DFT results

* BaSr16Bi7Sc7WO48 [P-1]: HSE06 cell volume per atom 14.0 Å³/atom
* Ba2BiO4 [I4/mmm], neutral O vacancy, O-rich: r2SCAN defect formation enthalpy ΔH<sub>f</sub> 1.85 eV
* CaAs [P-62m, hexagonal]: r2SCAN G 32 GPa, tensile modulus 80 GPa
* Ta3SbSe3 [P63/m]: r2SCAN+rVV10 bulk modulus B 86 GPa
* Zn<sub>2</sub>Na<sub>2</sub>TeO<sub>6</sub> [C222<sub>1</sub>, orthorhombic]: r2SCAN crystallographic density D<sub>x</sub> 4.98 g/cm³, energy above the lowest-energy combination of other phases 10 meV per atom, E<sub>coh</sub> 3.81 eV/atom
* Ta<sub>18</sub>N<sub>29</sub> [Cm, monoclinic], spin-paired calculation: r2SCAN crystallographic density D<sub>x</sub> 9.95 g/cm³, E<sub>coh</sub> 7.24 eV/atom, total density of states (TDOS) at E<sub>F</sub> 0.105 per eV per atom
* Al<sub>2</sub>CuSi<sub>4</sub>O<sub>12</sub> [P-1, triclinic]: r2SCAN+U+rVV10 (remark: the magnetic order is undecided) maximum local moment m<sub>max</sub> 0.69 Bohr magnetons, magnetization 0.06 T, energy of the lowest non-ferromagnetic order relative to the ferromagnetic state 0.0 meV per magnetic atom
* K3Cu2Au12 [Cmmm], (010) surface: r2SCAN surface energy σ 0.33 J/m^2
* Sn<sub>4</sub>Cu<sub>4</sub>Pr<sub>3</sub> [Immm, orthorhombic]: r2SCAN enthalpy of formation -0.58 eV/atom
* BeZnTe<sub>2</sub> [I-42d, tetragonal]: r2SCANh cell volume per atom 25.4 Å³/atom
* Ni<sub>4</sub>TiGeRe<sub>4</sub>Te<sub>2</sub>O<sub>28</sub>(0001) surface [P312, trigonal]: r2SCAN+U+rVV10 E<sub>vac</sub> − E<sub>VBM</sub> (semilocal DFT) 9.21 eV, electron affinity at the semilocal level 6.41 eV
* VAg<sub>2</sub>KO<sub>4</sub> [C2/c, monoclinic]: r2SCAN+rVV10 electron DOS mass 1.63 m_e, DOS effective mass m<sub>d</sub>* for holes 2.61 m_e, minimum interband spacing to the next-higher band over near-edge electron states 0.45 eV, minimum directional electron effective mass 0.94 m_e, largest principal value of the conduction-band effective mass tensor 2.23 m_e, magnitude of the exchange splitting of the conduction band edge 0.00 eV
* Sr<sub>4</sub>Sb<sub>6</sub>O<sub>19</sub> [Pn-3, cubic]: r2SCAN crystallographic density D<sub>x</sub> 5.49 g/cm³, energy above the lowest-energy combination of other phases 67 meV per atom, E<sub>coh</sub> 4.75 eV/atom
* VO<sub>5</sub>BH<sub>2</sub> [P-1, triclinic]: r2SCAN+U+rVV10 crystallographic density D<sub>x</sub> 2.62 g/cm³, energy above the lowest-energy combination of other phases 63 meV per atom
* tetragonal gadolinium molybdate: r2SCAN enthalpy of formation -2.69 eV/atom
* PtTiS4 [P4122]: r2SCAN+rVV10 crystallographic density D<sub>x</sub> 5.29 g/cm³, energy above the lowest-energy combination of other phases 68 meV per atom, E<sub>coh</sub> 4.78 eV/atom